Calculated properties

Zn4SeTe3 (space group P-43m), neutral Te-on-Se antisite, 32-atom cell, from the pure elements / r²SCAN+D3(BJ)-ATM+SOC (remark: doubtful: it includes the strain energy of another functional's geometry) / formation energy 0.42 eV
NaAg$_3$HfS$_4$ (space group P-43m, no. 215), neutral vacancy on the Hf sublattice, 36-atom cell, from the pure elements / AM05 (remark: doubtful: it includes the strain energy of another functional's geometry) / formation energy 8.08 eV
WSi, (101)-oriented slab, about 11 Å thick, with Ge for the outermost Si / DFT (PBEsol) / workfunction 4.61 eV
MoGeSi (space group P4/nmm, no. 129), (100)-oriented surface, 5.1 Å film / HSE06 hybrid DFT / workfunction 4.49 eV
CdHg$_5$STe$_5$ (space group Cm, no. 8) / N12 / calculated E$_{gap}$ (HOMO-LUMO) 0.000 eV
IrCu7 (space group Fm-3m), neutral C interstitial, 32-atom cell / DFT-LDA / average DOS within approximately ±0.4 eV of the Fermi level 0.355 states/eV per atom
ZrPdAg (space group P6$_3$/mmc, no. 194), neutral antisite Pd on the Zr sublattice, 36-atom cell, from the pure elements / mBEEF (remark: doubtful: it includes the strain energy of another functional's geometry) / formation energy 1.33 eV
ScMoO$_4$F (space group C2/m, no. 12), (110)-oriented surface, 10.5 Å film / HSE06 hybrid DFT / E$_{surf}$ 0.51 J m-2
AlLiSe2 (space group I-42d), (110) facet, d_slab = 8.3 Å / DFT (PBEsol) / EA 3.34 eV
Ag$_2$HgGeSe$_2$Te$_2$ (space group Fmm2, no. 42), (110)-oriented surface, 9.2 Å film / GAM (remark: doubtful: it includes the strain energy of another functional's geometry) / E$_{surf}$ 0.19 J m-2
CdO (space group Pmmn, no. 59), neutral vacancy on the Cd sublattice (site 1 of 2), 24-atom cell, Cd-rich / PET-OMat-S (machine-learned potential) / formation energy 5.02 eV
CuI$_2$Cl (space group P2$_1$/m, no. 11) / rSCAN (remark: doubtful: it includes the strain energy of another functional's geometry) / E$_f$ -0.39 eV atom⁻¹
BaIrGa2 (space group R-3m), (10-10) surface, 12.3 Å film / DFT-LDA (remark: doubtful: it includes the strain energy of another functional's geometry) / E$_{surf}$ 1.36 J m-2
InAlAsSb (space group P3m1, no. 156), (11-20)-oriented surface, 4.3 Å film / DFT (PBEsol) / ionization potential 5.35 eV
LaAg$_2$Zn$_2$, (100)-oriented slab, about 8 Å thick (on the ordered crystal's own axes), with Cu for the outermost Ag / r2SCAN meta-GGA (remark: doubtful) / average DOS within approximately ±0.2 eV of the Fermi level 0.539 states/eV per atom
In12Ga3Si2N13 (space group C2), far pair / PBEsol+D3(BJ) / net spin magnetic moment per cell 1.925 μB / maximum atom-resolved spin moment 0.143 μB